[HSE06 (partly with r2SCAN force constants) + T-matrix and Boltzmann transport] w-InN, lanthanum at the indium position (La_In), charge state 0, orientational average (remark: the same calculation in r2SCAN missed its lab check): lattice thermal conductivity at 300 K for a defect concentration of 1 × 10¹⁷ cm⁻³ = 132 W m⁻¹ K⁻¹, κ_L at 300 K with 1 × 10¹⁸ defects/cm³ = 131 W m⁻¹ K⁻¹, κ_L at 300 K with 1 × 10¹⁹ defects/cm³ = 119 W m⁻¹ K⁻¹, lattice thermal conductivity κ_L (300 K, 1e20 defects/cm³) = 76.7 W m⁻¹ K⁻¹, κ_ph (T = 300 K, n_def = 1 × 10²¹ cm⁻³) = 27.1 W m⁻¹ K⁻¹
[HSE06 (partly with r2SCAN force constants) + T-matrix and Boltzmann transport] bixbyite In2O3 [Ia-3], boron at the indium position (B_In), In site of C2 symmetry, charge state +3, 1 unpaired electrons, B displaced off the site, carrier scattering excluded, 1×10^20 cm^-3 defects (remark: the same calculation in r2SCAN missed its lab check on dopants that give free carriers; leaves out scattering by the defect's spin or reorientation): κ_L (300 K, defect mass perturbation only) = 12.2 W m⁻¹ K⁻¹
[PBEsol (partly with r2SCAN force constants) + T-matrix and Boltzmann transport] BN [F-43m], H on N's site, neutral, H relaxed off the site, 1e20 defects/cm³ (remark: the same calculation in r2SCAN missed its lab check; from a small supercell, whose images affect the defect strongly; rough, as a distortion around the defect is nearly unstable): κ_L (300 K, defect mass perturbation only) = 754 W m⁻¹ K⁻¹, phonon thermal conductivity at 300 K with defect-induced force-constant changes but no mass difference = 293 W m⁻¹ K⁻¹
[HSE06 (partly with r2SCAN force constants) + T-matrix and Boltzmann transport] wurtzite GaN, chlorine at an interstitial site (Cl_i), +1 charge state, 1 × 10²⁰ defects per cm³, excluding scattering by free carriers, isotropic average (remark: the same calculation in r2SCAN missed its lab check on dopants that give free carriers; the defect's scattering is probably a little low; rough, as a distortion around the defect is nearly unstable): κ_lat at 300 K with boundary scattering (L = 20 nm) = 15.2 W m⁻¹ K⁻¹, κ_lat at 300 K with boundary scattering (L = 100 nm) = 30.0 W m⁻¹ K⁻¹, κ_lat at 300 K with boundary scattering (L = 1000 nm) = 45.1 W m⁻¹ K⁻¹
[PBEsol (partly with r2SCAN force constants) + T-matrix and Boltzmann transport] wurtzite ZnO [P6_3mc], platinum at the zinc position (Pt_Zn), neutral charge state, 2 unpaired e⁻, Pt relaxed off the lattice site, 1e20 cm⁻³ (remark: the same calculation in r2SCAN missed its lab check; leaves out scattering by the defect's spin or reorientation; sensitive to a small gap between the defect's levels): κ_lat perpendicular to c at 300 K = 20.0 W m⁻¹ K⁻¹, lattice thermal conductivity along the c axis at 300 K = 24.3 W m⁻¹ K⁻¹
[r2SCAN + T-matrix and Boltzmann transport] ZnInGaO4 [R3m], iron at the gallium position (Fe_Ga), chemically ordered model, uncharged defects at 1E20/cm³, 5 unpaired e⁻ per defect (remark: this method missed its lab check; leaves out scattering by the defect's spin or reorientation; the real, disordered material conducts heat much less well): lattice thermal conductivity along the c axis at 300 K = 17.2 W m⁻¹ K⁻¹
[HSE06 (partly with r2SCAN force constants) + T-matrix and Boltzmann transport] β-Ga2O3 [C2/m], cerium at the gallium position (Ce_Ga), octahedral Ga site, +1 charge state, phonon-carrier scattering neglected, defect concentration 1×10²⁰ cm⁻³, lattice parameters b < c < a (remark: the same calculation in r2SCAN missed its lab check on dopants that give free carriers; the defect's scattering is probably a little low): κ_ph (∥ a, 300 K) = 9.08 W m⁻¹ K⁻¹, lattice contribution to the thermal conductivity along [010] at 300 K = 14.8 W m⁻¹ K⁻¹, lattice thermal conductivity perpendicular to the ab plane at 300 K = 11.9 W m⁻¹ K⁻¹
[r2SCAN + T-matrix and Boltzmann transport] zinc-blende GaP [F-43m], Cr on Ga's site, charge -1, 4 unpaired electrons, no free-carrier scattering (remark: this method missed its lab check on dopants that give free carriers; the defect's scattering is probably a little low; leaves out scattering by the defect's spin or reorientation; rough, as its electronic state depends on the k-points): lattice thermal conductivity at 300 K for a defect concentration of 1 × 10¹⁷ cm⁻³ = 101 W m⁻¹ K⁻¹, κ_L at 300 K with 1 × 10¹⁸ defects/cm³ = 87.0 W m⁻¹ K⁻¹, κ_L at 300 K with 1 × 10¹⁹ defects/cm³ = 53.6 W m⁻¹ K⁻¹, lattice thermal conductivity κ_L (300 K, 1e20 defects/cm³) = 22.6 W m⁻¹ K⁻¹, κ_ph (T = 300 K, n_def = 1 × 10²¹ cm⁻³) = 7.32 W m⁻¹ K⁻¹
[HSE06 (partly with r2SCAN force constants) + T-matrix and Boltzmann transport] 4H-SiC [P6_3mc], cadmium at the carbon position (Cd_C), 4H structure, hexagonal C lattice site, charge-neutral, spin moment 2 μ_B per defect, 1×10²⁰ defects per cm³ (remark: the same calculation in r2SCAN missed its lab check; leaves out scattering by the defect's spin or reorientation; from a small supercell, whose images affect the defect strongly): κ_lat perpendicular to c at 300 K = 127 W m⁻¹ K⁻¹, lattice thermal conductivity along the c axis at 300 K = 118 W m⁻¹ K⁻¹
[r2SCAN + T-matrix and Boltzmann transport] AlSb [F-43m], iron at an interstitial site (Fe_i), neutral defect with 2 unpaired electrons, concentration 1 × 10²⁰ cm⁻³ (remark: this method missed its lab check; leaves out scattering by the defect's spin or reorientation): κ_lat at 300 K with boundary scattering (L = 20 nm) = 5.14 W m⁻¹ K⁻¹, κ_lat at 300 K with boundary scattering (L = 100 nm) = 11.7 W m⁻¹ K⁻¹, κ_lat at 300 K with boundary scattering (L = 1000 nm) = 22.5 W m⁻¹ K⁻¹
[r2SCAN + T-matrix and Boltzmann transport] corundum (Al2O3), arsenic at the oxygen position (As_O), charge 0, 1 unpaired e⁻, defect conc. 1E20/cm³ (remark: this method missed its lab check; leaves out scattering by the defect's spin or reorientation): κ_lat perpendicular to c at 300 K = 25.8 W m⁻¹ K⁻¹, lattice thermal conductivity along the c axis at 300 K = 26.0 W m⁻¹ K⁻¹
[HSE06 (partly with r2SCAN force constants) + T-matrix and Boltzmann transport] ZB GaAs, titanium at an interstitial site (Ti_i), charge state +1, 3 unpaired electrons, free-carrier scattering neglected, defect concentration 1 × 10²⁰ cm⁻³ (remark: the same calculation in r2SCAN missed its lab check on dopants that give free carriers; the defect's scattering is probably a little low; leaves out scattering by the defect's spin or reorientation): lattice thermal conductivity κ_L at 300 K with the defect modeled as a massless force-constant perturbation = 31.9 W m⁻¹ K⁻¹
[HSE06 (partly with r2SCAN force constants) + T-matrix and Boltzmann transport] monoclinic HfO2 [P21/c], interstitial F, charge -1, no free-carrier scattering, 1e20 defects/cm³, averaged over directions (remark: the same calculation in r2SCAN missed its lab check on dopants that give free carriers; the defect's scattering is probably a little low; the host's anharmonic force constants fit less well than usual): κ_lat at 300 K with boundary scattering (L = 20 nm) = 4.69 W m⁻¹ K⁻¹, κ_lat at 300 K with boundary scattering (L = 100 nm) = 6.90 W m⁻¹ K⁻¹, κ_lat at 300 K with boundary scattering (L = 1000 nm) = 9.43 W m⁻¹ K⁻¹
[HSE06 (partly with r2SCAN force constants) + T-matrix and Boltzmann transport] zinc-blende BAs, hafnium at the boron position (Hf_B), defect charge -1, off-center Hf resembling an interstitial next to a vacancy, scattering by free carriers excluded, 1e20 defects per cm³ (remark: the same calculation in r2SCAN missed its lab check on dopants that give free carriers; may not be converged in the phonon mesh; rough, as its electronic state depends on the k-points; rough, as a distortion around the defect is nearly unstable): κ_lat at 300 K with boundary scattering (L = 20 nm) = 12.0 W m⁻¹ K⁻¹, κ_lat at 300 K with boundary scattering (L = 100 nm) = 19.7 W m⁻¹ K⁻¹, κ_lat at 300 K with boundary scattering (L = 1000 nm) = 25.4 W m⁻¹ K⁻¹
[r2SCAN + T-matrix and Boltzmann transport] Ge-I, platinum at an interstitial site (Pt_i), neutral point defects, number density 1·10²⁰ cm⁻³ (remark: this method missed its lab check): lattice thermal conductivity κ_L at 300 K with the defect modeled as a massless force-constant perturbation = 35.7 W m⁻¹ K⁻¹
[PBEsol (partly with r2SCAN force constants) + T-matrix and Boltzmann transport] rutile SnO2, lithium at an interstitial site (Li_i), +1 charge state, 1 × 10²⁰ defects per cm³, excluding scattering by free carriers, isotropic average (remark: the same calculation in r2SCAN missed its lab check on dopants that give free carriers; the defect's scattering is probably a little low): κ_lat at 300 K with boundary scattering (L = 20 nm) = 9.79 W m⁻¹ K⁻¹, κ_lat at 300 K with boundary scattering (L = 100 nm) = 17.6 W m⁻¹ K⁻¹, κ_lat at 300 K with boundary scattering (L = 1000 nm) = 26.7 W m⁻¹ K⁻¹